germanium phosphide (GeP), nanosheet, 2L, θ = 180°, P atop Ge; r2SCAN+D3(BJ) (remark: doubtful); ionisation energy 5.37 eV
ordered GaTe₀.₅Se₀.₅, nanosheet; rev-vdW-DF2 (remark: doubtful); ionisation energy 5.28 eV